Calculated properties

crystal, symmetry, case, functional, remark, result
D022 HfGa3, -, after r2SCAN structural relaxation, DFT-PBEsol, -, "ρλ along the a axis at constant λ 14.4 ×10⁻¹⁶ Ω m²; product of bulk resistivity and electron mean free path for current along c, with constant mean free path 16.3 ×10⁻¹⁶ Ω m²; resistivity-mean free path product ρλ in the constant-λ approximation (from the orientationally averaged conductivity) 15.0 ×10⁻¹⁶ Ω m²"
Lu2Pd2Pb, P4/mbm, r2SCAN structure, DFT-r2SCAN, -, "ρλ along the a axis at constant λ 17.9 ×10⁻¹⁶ Ω m²; product of bulk resistivity and electron mean free path for current along c, with constant mean free path 10.7 ×10⁻¹⁶ Ω m²; resistivity-mean free path product ρλ in the constant-λ approximation (from the orientationally averaged conductivity) 14.6 ×10⁻¹⁶ Ω m²"
CsCl-type ScAl, -, -, r2SCAN + SOC, not checked against measurements, "product of bulk resistivity and electron mean free path, ρ₀λ, for constant mean free path 19.6 ×10⁻¹⁶ Ω m²"
CoBe12, I4/mmm, after r2SCAN structural relaxation, LAK, -, "ρλ along the a axis at constant λ 20.9 ×10⁻¹⁶ Ω m²; product of bulk resistivity and electron mean free path for current along c, with constant mean free path 18.6 ×10⁻¹⁶ Ω m²; resistivity-mean free path product ρλ in the constant-λ approximation (from the orientationally averaged conductivity) 20.1 ×10⁻¹⁶ Ω m²"
B2 AuZn, Pm-3m, after r2SCAN structural relaxation, r2SCAN + SOC, the lattice has imaginary phonons at 295 K in one or more functionals, "product of bulk resistivity and electron mean free path, ρ₀λ, for constant mean free path 8.39 ×10⁻¹⁶ Ω m²"
LaAu2, P6/mmm, r2SCAN structure, DFT-HSE06, the lattice has imaginary phonons at 295 K in one or more functionals, "ρλ along the a axis at constant λ 11.0 ×10⁻¹⁶ Ω m²; product of bulk resistivity and electron mean free path for current along c, with constant mean free path 16.8 ×10⁻¹⁶ Ω m²; resistivity-mean free path product ρλ in the constant-λ approximation (from the orientationally averaged conductivity) 12.4 ×10⁻¹⁶ Ω m²"
Al5W, P6322, -, LAK, not checked against measurements, "ρλ along the a axis at constant λ 22.5 ×10⁻¹⁶ Ω m²; product of bulk resistivity and electron mean free path for current along c, with constant mean free path 28.7 ×10⁻¹⁶ Ω m²; ρλ averaged over directions at constant λ 24.2 ×10⁻¹⁶ Ω m²"
Rb3Au7, Cmmm, "r2SCAN-relaxed structure, a < c < b", r2SCAN + SOC, -, "ρλ along the a axis at constant λ 70.8 ×10⁻¹⁶ Ω m²; resistivity–mean free path product for transport along b, constant-λ approximation 55.0 ×10⁻¹⁶ Ω m²; product of bulk resistivity and electron mean free path for current along c, with constant mean free path 21.3 ×10⁻¹⁶ Ω m²; resistivity-mean free path product ρλ in the constant-λ approximation (from the orientationally averaged conductivity) 37.9 ×10⁻¹⁶ Ω m²"